DFT results

compound, case, functional, remark, result
"a 6-atom Cu cluster on θ-TaN(0001), with a full layer of NH in the places of the next N", lowest flat-lying form, PBEsol, a lower flat form between the capping groups may have been missed; an idealized termination, "shortest Cu-Cu distance in the cluster 2.31 Å; nearest-neighbor distance to a surface H atom 2.24 Å; sum of the Bader charges of the cluster atoms 0.02 e; net Hirshfeld spin moment of the cluster 0.0 μB; metal–support adhesion energy of the whole cluster, with the free cluster held in its adsorbed shape (positive if bound) 0.89 eV"
cluster of 5 Cu atoms on Ru(0001), most stable isomer lying flat on the surface, r²SCAN+rVV10, -, "shortest Cu-Cu distance in the cluster 2.50 Å; nearest-neighbor distance to a surface Ru atom 2.48 Å; sum of the Bader charges of the cluster atoms 0.14 e; net Hirshfeld spin moment of the cluster 0.0 μB; metal–support adhesion energy of the whole cluster, with the free cluster held in its adsorbed shape (positive if bound) 11.00 eV"
a 2-atom Cu cluster on bare RuO2(110), lowest heaped or upright form, PBEsol, the slab's magnetism may be an artefact, "shortest Cu-Cu distance in the cluster 2.23 Å; nearest-neighbor distance to a surface O atom 1.93 Å; sum of the Bader charges of the cluster atoms 0.54 e; net Hirshfeld spin moment of the cluster 0.0 μB; metal–support adhesion energy of the whole cluster, with the free cluster held in its adsorbed shape (positive if bound) 1.84 eV"
Cu_4 adsorbed on pristine rutile TiO2(110), most stable three-dimensional or standing geometry, r²SCAN+rVV10, depends on the slab's thickness, "shortest Cu-Cu distance in the cluster 2.32 Å; nearest-neighbor distance to a surface O atom 1.92 Å; sum of the Bader charges of the cluster atoms 1.45 e; net Hirshfeld spin moment of the cluster 0.0 μB; metal–support adhesion energy of the whole cluster, with the free cluster held in its adsorbed shape (positive if bound) 4.37 eV"
4-atom copper nucleus on the clean monoclinic HfO2(-111) surface, most stable isomer lying flat on the surface, r²SCAN+rVV10, -, "shortest Cu-Cu distance in the cluster 2.30 Å; nearest-neighbor distance to a surface O atom 1.95 Å; sum of the Bader charges of the cluster atoms 0.24 e; net Hirshfeld spin moment of the cluster 0.0 μB; metal–support adhesion energy of the whole cluster, with the free cluster held in its adsorbed shape (positive if bound) 4.66 eV"
"Cu_5 on W(110)-(2×1)-O (0.5 ML, threefold hollow sites)", most stable isomer lying flat on the surface, r²SCAN+rVV10, -, "shortest Cu-Cu distance in the cluster 2.32 Å; nearest-neighbor distance to a surface O atom 1.97 Å; sum of the Bader charges of the cluster atoms 0.45 e; net Hirshfeld spin moment of the cluster 0.0 μB; metal–support adhesion energy of the whole cluster, with the free cluster held in its adsorbed shape (positive if bound) 7.89 eV"
cluster of 2 Cu atoms on Si(111) with each top Si atom bonded to one CH3, most stable three-dimensional or standing geometry, r²SCAN+rVV10, may include a change of the surface itself, "shortest Cu-Cu distance in the cluster 2.19 Å; nearest-neighbor distance to a surface H atom 1.88 Å; sum of the Bader charges of the cluster atoms -0.01 e; net Hirshfeld spin moment of the cluster 0.0 μB; metal–support adhesion energy of the whole cluster, with the free cluster held in its adsorbed shape (positive if bound) 0.77 eV"
a 5-atom Cu cluster on α-cristobalite SiO2(101) with 2.4 OSiMe3 and 2.4 OH per nm², lowest flat-lying form, r²SCAN+rVV10, the flat form isn't level, "shortest Cu-Cu distance in the cluster 2.28 Å; nearest-neighbor distance to a surface H atom 1.96 Å; sum of the Bader charges of the cluster atoms 0.08 e; net Hirshfeld spin moment of the cluster 0.8 μB; metal–support adhesion energy of the whole cluster, with the free cluster held in its adsorbed shape (positive if bound) 0.78 eV"
Cu_6 on bare CoSi2(111) terminated by a Si-Co-Si trilayer, most stable isomer lying flat on the surface, r²SCAN+rVV10, -, "shortest Cu-Cu distance in the cluster 2.44 Å; nearest-neighbor distance to a surface Si atom 2.37 Å; sum of the Bader charges of the cluster atoms 0.01 e; net Hirshfeld spin moment of the cluster 0.0 μB; metal–support adhesion energy of the whole cluster, with the free cluster held in its adsorbed shape (positive if bound) 16.82 eV"
"a 2-atom Cu cluster on hydroxylated α-Al2O3(0001), with 15.3 bridging OH per nm²", lowest flat-lying form, r²SCAN+rVV10, may include a change of the surface itself, "shortest Cu-Cu distance in the cluster 2.22 Å; nearest-neighbor distance to a surface O atom 2.15 Å; sum of the Bader charges of the cluster atoms -0.01 e; net Hirshfeld spin moment of the cluster 0.0 μB; metal–support adhesion energy of the whole cluster, with the free cluster held in its adsorbed shape (positive if bound) 0.71 eV"
cluster of 4 Cu atoms on Rh(111), most stable three-dimensional or standing geometry, PBEsol, -, "shortest Cu-Cu distance in the cluster 2.36 Å; nearest-neighbor distance to a surface Rh atom 2.52 Å; sum of the Bader charges of the cluster atoms 0.39 e; net Hirshfeld spin moment of the cluster 0.0 μB; metal–support adhesion energy of the whole cluster, with the free cluster held in its adsorbed shape (positive if bound) 7.93 eV"
"a 5-atom Cu cluster on bare tetragonal W2N(001), of the β-Mo2N type", lowest flat-lying form, PBEsol, "the surface is metastable, as it has a lower form", "shortest Cu-Cu distance in the cluster 2.81 Å; nearest-neighbor distance to a surface N atom 1.99 Å; sum of the Bader charges of the cluster atoms -0.96 e; net Hirshfeld spin moment of the cluster 0.0 μB; metal–support adhesion energy of the whole cluster, with the free cluster held in its adsorbed shape (positive if bound) 14.87 eV"
2-atom Cu cluster on the bare InP(110) surface, most stable three-dimensional or standing geometry, r²SCAN+rVV10, -, "shortest Cu-Cu distance in the cluster 2.31 Å; nearest-neighbor distance to a surface P atom 2.45 Å; sum of the Bader charges of the cluster atoms 0.16 e; net Hirshfeld spin moment of the cluster 0.0 μB; metal–support adhesion energy of the whole cluster, with the free cluster held in its adsorbed shape (positive if bound) 3.27 eV"
4-atom Cu cluster on the bare GaN(10-10) surface, most stable isomer lying flat on the surface, r²SCAN+rVV10, the flat form isn't level, "shortest Cu-Cu distance in the cluster 2.27 Å; nearest-neighbor distance to a surface N atom 1.91 Å; sum of the Bader charges of the cluster atoms 0.48 e; net Hirshfeld spin moment of the cluster 0.0 μB; metal–support adhesion energy of the whole cluster, with the free cluster held in its adsorbed shape (positive if bound) 6.44 eV"
cluster of 5 Cu atoms on Ir(111), most stable three-dimensional or standing geometry, r²SCAN+rVV10, -, "shortest Cu-Cu distance in the cluster 2.33 Å; nearest-neighbor distance to a surface Ir atom 2.48 Å; sum of the Bader charges of the cluster atoms 0.75 e; net Hirshfeld spin moment of the cluster 0.0 μB; metal–support adhesion energy of the whole cluster, with the free cluster held in its adsorbed shape (positive if bound) 10.16 eV"
cluster of 4 Cu atoms on Al(111), most stable three-dimensional or standing geometry, r²SCAN+rVV10, -, "shortest Cu-Cu distance in the cluster 2.37 Å; nearest-neighbor distance to a surface Al atom 2.43 Å; net Hirshfeld spin moment of the cluster 0.0 μB; metal–support adhesion energy of the whole cluster, with the free cluster held in its adsorbed shape (positive if bound) 7.45 eV"